Computed values

Compound	Symmetry	Functional	Result
Pt₉Mn₂Sc	P4/mmm, #123	r²SCAN	density of states at the Fermi energy including spin-orbit interaction 0.75 per eV per atom; atomisation energy per atom including spin-orbit effects 5.42 eV atom⁻¹
Pt₂MgLaGe₂	P3̄m1, #164	r²SCAN	density of states at the Fermi energy including spin-orbit interaction 0.45 per eV per atom
BaRhCuSb2	P4/nmm	r²SCAN	density of states at the Fermi energy including spin-orbit interaction 0.59 per eV per atom
Mg5ZrIr6	Cmmm	r²SCAN	density of states at the Fermi energy including spin-orbit interaction 0.41 per eV per atom; atomisation energy per atom including spin-orbit effects 4.86 eV atom⁻¹
Sn₃Cu₂Ca₃	Cmcm, #63	r²SCAN	density of states at the Fermi energy including spin-orbit interaction 0.35 per eV per atom
Mo₂WSc	Imm2, #44	r²SCAN	density of states at the Fermi energy including spin-orbit interaction 0.77 per eV per atom
Ti₉Te₁₆	P2/m, #10	r2SCAN+rVV10	density of states at the Fermi energy including spin-orbit interaction 0.53 per eV per atom
Hg₃K₅F₁₂	P6̄2m, #189	r²SCAN	density of states at the Fermi energy including spin-orbit interaction 0.44 per eV per atom
PdAuGa2	P21/m	r²SCAN	density of states at the Fermi energy including spin-orbit interaction 0.28 per eV per atom
ReTaSi	P6̄2m, #189	r²SCAN	density of states at the Fermi energy including spin-orbit interaction 0.73 per eV per atom
Pa₃RbS₆	P2₁/m, #11	r2SCAN+rVV10	density of states at the Fermi energy including spin-orbit interaction 0.68 per eV per atom
ZnPt₃Sr₃	Cmcm, #63	r²SCAN	density of states at the Fermi energy including spin-orbit interaction 0.41 per eV per atom
YSc2Hf	C2/m	r²SCAN	density of states at the Fermi energy including spin-orbit interaction 1.00 per eV per atom; atomisation energy per atom including spin-orbit effects 4.45 eV atom⁻¹
Hf2BSb	P63/mmc	r²SCAN	density of states at the Fermi energy including spin-orbit interaction 0.47 per eV per atom
Ga₄Au₃La₂Ge	P4̄m2, #115	r²SCAN	density of states at the Fermi energy including spin-orbit interaction 0.37 per eV per atom
Sn₆Fe₆La	P6/mmm, #191	r²SCAN	density of states at the Fermi energy including spin-orbit interaction 0.51 per eV per atom
Bi₅Au₂Ca₄	P2/m, #10	r2SCAN+rVV10	density of states at the Fermi energy including spin-orbit interaction 0.37 per eV per atom
AlPt₂SrSi	I4̄m2, #119	r²SCAN	density of states at the Fermi energy including spin-orbit interaction 0.46 per eV per atom
Ga₄Pt₂RhLa	R3̄m, #166	r²SCAN	density of states at the Fermi energy including spin-orbit interaction 0.33 per eV per atom
Au₄Ca₃Ge₂	C2/m, #12	r²SCAN	density of states at the Fermi energy including spin-orbit interaction 0.41 per eV per atom
Bi₂BaF₁₁	Ibam, #72	r²SCAN	density of states at the Fermi energy including spin-orbit interaction 0.25 per eV per atom
Al₃PtNi₂	P4/mmm, #123	r²SCAN	density of states at the Fermi energy including spin-orbit interaction 0.36 per eV per atom; atomisation energy per atom including spin-orbit effects 4.94 eV atom⁻¹
AcCeSbO₂	I4mm, #107	r²SCAN	density of states at the Fermi energy including spin-orbit interaction 0.47 per eV per atom
ScPtGaGe	Cmc21	r²SCAN	density of states at the Fermi energy including spin-orbit interaction 0.41 per eV per atom
Pd₃NiHf₃As₄	Pm, #6	r²SCAN	density of states at the Fermi energy including spin-orbit interaction 0.08 per eV per atom
SnAgSr	P6̄m2, #187	r²SCAN	density of states at the Fermi energy including spin-orbit interaction 0.27 per eV per atom
Sn₂Ga₄In	C2/c, #15	r²SCAN	density of states at the Fermi energy including spin-orbit interaction 0.28 per eV per atom
PtRuMoV	Pmmm, #47	r²SCAN	density of states at the Fermi energy including spin-orbit interaction 0.73 per eV per atom
GaPt₂Mg₃	Ibam, #72	r²SCAN	density of states at the Fermi energy including spin-orbit interaction 0.39 per eV per atom
Pd₆La₂Sb	C2/m, #12	r²SCAN	density of states at the Fermi energy including spin-orbit interaction 0.75 per eV per atom
ZnPt₄La₂Sb₃	P4̄m2, #115	r²SCAN	density of states at the Fermi energy including spin-orbit interaction 0.45 per eV per atom
TaWSe4	P-6m2	r2SCAN+rVV10	density of states at the Fermi energy including spin-orbit interaction 0.32 per eV per atom